DFT results

Calculations on B4P3Bi in Amm2, no. 38 with SevenNet-l3i5 (machine-learned potential) yield a G_H of 98.31 GPa, a Young's modulus (Voigt–Reuss–Hill average) of 236.6 GPa, a ν (Hill average) of 0.203, a longitudinal sound velocity v_l (polycrystalline) of 7.097 km s⁻¹, a transverse elastic wave velocity in the polycrystal of 4.330 km s⁻¹ and an elastic-constant Debye temperature T_D of 595.6 K. With PET-OMat-S (machine-learned potential), we obtain for Mo3Rh in Pm-3n a G_H of 79.76 GPa, a Young's modulus (Voigt–Reuss–Hill average) of 215.7 GPa, an elastic stiffness coefficient c11 of 379.7 GPa, an elastic stiffness coefficient c12 of 175.8 GPa, an elastic stiffness coefficient c44 of 67.63 GPa and a ν (Hill average) of 0.352. With PET-MAD-S 1.6 (machine-learned potential), we obtain for SrAgAs in P-6m2, no. 187 a G_H of 30.26 GPa, a Young's modulus (Voigt–Reuss–Hill average) of 76.08 GPa, an elastic stiffness coefficient c11 of 120.3 GPa, an elastic stiffness coefficient c12 of 46.61 GPa, an elastic stiffness coefficient c13 of 18.29 GPa and an elastic stiffness coefficient c33 of 80.89 GPa. Calculations on CsPuCO5 in P6_3/mmc, no. 194 with DFT (r2SCAN) yield a G_H of 22.44 GPa, a Young's modulus (Voigt–Reuss–Hill average) of 55.10 GPa, an elastic stiffness coefficient c11 of 107.7 GPa, an elastic stiffness coefficient c12 of 41.81 GPa, an elastic stiffness coefficient c13 of 16.67 GPa and an elastic stiffness coefficient c33 of 25.14 GPa.